First-principles data

orthorhombic TiSe₅ (space group Cmcm) | r2SCAN+D4 | visible light transmittance of a film 10 nm thick: 38 % | hyperbolic bandwidth: 0.00 eV | chroma C*: 9 | color coordinate L*: 73 | a* (CIE 1976 L*a*b*): 3 | b* component in CIE L*a*b* color space: 8
tetragonal ordered Sn₀.₇₅Ge₀.₂₅ (space group P4̄m2) | r2SCAN+rVV10 | visible light transmittance of a film 10 nm thick: 29 % | localized surface plasmon resonance quality factor −ε_1/ε_2 at 1064 nm: 0.00 | reflectivity at 1064 nm: 48 % | variation of reflectance R with polarisation at 1064 nm: 1 points
PbBi4Sb4Se (space group I4) | r2SCAN+rVV10 | visible light transmittance of a film 10 nm thick: 11 % | localized surface plasmon resonance quality factor −ε_1/ε_2 at 633 nm: 0.61 | reflectivity at 633 nm: 81 % | variation of reflectance R with polarisation at 633 nm: 14 points | ⟨ε_2^inter⟩ (λ = 800–2500 nm): 88.4 | ⟨σ_abs⟩/V over the 700–1350 nm band for a small sphere in H₂O: 1.2 μm² per μm³
tetragonal LiSnSb (space group P4/nmm) | DFT-r2SCAN | visible light transmittance of a film 10 nm thick: 17 % | localized surface plasmon resonance quality factor −ε_1/ε_2 at 300 nm: 0.63 | reflectivity at 300 nm: 49 % | variation of reflectance R with polarisation at 300 nm: 7 points